Task: estimate the r²SCAN+rVV10 result for a neutral v_Ti center (next to 1 Al, 8 Ru and 5 Ti) in Ti₅Ru₈Al₃ (P2/m) (32-atom supercell).
Answer: electronic density of states near the Fermi level (within about 0.4 eV) 0.607 states/eV per atom

Task: estimate the r2SCAN result for the (010) facet of LuSeO₃F (P2₁/m) (film 6.9 angstroms in thickness).
Answer: electron affinity (EA) 2.2 eV